First-principles data

When In3TlSb2Bi2 [Cm] is calculated with DFT-PBEsol (remark: doubtful), the density of states within about 0.2 eV of the Fermi level is 0.076 states/eV per atom. We ran DFT-PBEsol on In2GaTe3 [Immm] and found that its density of states within about 0.2 eV of the Fermi level is 0.421 states/eV per atom. When LiNbNCl [P-6m2] is calculated with DFT-PBE, the density of states within about 0.2 eV of the Fermi level is 0.507 states/eV per atom. When Hf4CrN5 [I4/m, #87] (-3% isotropic strain within the (001) plane) is calculated with DFT-PBEsol (remark: doubtful), the density of states within about 0.2 eV of the Fermi level is 0.331 states/eV per atom, the largest spin moment on one atom is 1.854 μB and the energy relative to the unstrained cell is 48.04 meV/atom.